{"formula": "Au2GaSb", "sg": "R3m", "xc": "r2SCAN", "calculated band gap [eV]": 0.00}
{"formula": "Ag3Au7Zn2", "sg": "P2/m, #10", "xc": "HSE06", "calculated band gap [eV]": 0.00}
{"formula": "Ti2MnPdSb2", "sg": "R3m, #160", "xc": "r2SCAN", "calculated band gap [eV]": 0.00}
{"formula": "Rb2FeTe2", "sg": "Ibam, #72", "xc": "HSE06", "calculated band gap [eV]": 2.25}
{"formula": "NaPuW2O8", "sg": "I-4, #82", "xc": "r2SCAN+U", "calculated band gap [eV]": 1.73}
{"formula": "K2CdUS4", "sg": "P2/m", "xc": "r2SCAN+rVV10", "calculated band gap [eV]": 0.58}
{"formula": "LiRa3IrO6", "sg": "C2/c", "xc": "HSE06", "calculated band gap [eV]": 1.58}
{"formula": "Cu2ZnF6", "sg": "Pnnm, #58", "xc": "r2SCAN", "calculated band gap [eV]": 1.42}
{"formula": "LiTl2TaS4", "sg": "C2", "xc": "HSE06", "calculated band gap [eV]": 2.53}
{"formula": "CuZnCl3", "sg": "C2/m, #12", "xc": "HSE06", "calculated band gap [eV]": 3.29}
{"formula": "BaPb2Sn3Se6", "sg": "C2/m, #12", "xc": "r2SCAN+rVV10", "calculated band gap [eV]": 0.73}
{"formula": "Ba3MnTa2O9", "sg": "P-3m1", "xc": "HSE06", "calculated band gap [eV]": 3.53}